DFT results

1. Cu2HgSiSe2S2 in C2, (100) surface, ending in half a plane of Cu over Se, from the bulk band edges: DFT-r2SCAN ionization potential 4.82 eV
2. AlSiO$_{3}$ in P$\bar{3}$1m, F replacing O (F$_\text{O}$): DFT-HSE06 trap level E$_{t}$ − E$_{v}$ (+1/0) 4.36 eV, trap depth E$_{c}$ − E$_{t}$ (+1/0) 2.45 eV, trap level E$_{t}$ − E$_{v}$ (0/−1) 4.93 eV, trap depth E$_{c}$ − E$_{t}$ (0/−1) 1.88 eV
3. U$_{2}$Ir$_{2}$Sn(201) slab in P4/mbm, terminated by Ir over U: DFT-r2SCAN Ir surface-atom displacement along the outward normal, referenced to the slab center -0.39 Å
4. Y2CuO4 in Cmce, (100) surface, ending in half a plane of CuO2 over Y: DFT-r2SCAN on-site magnetic moment μ of the outermost Cu atoms 0.42 μ_B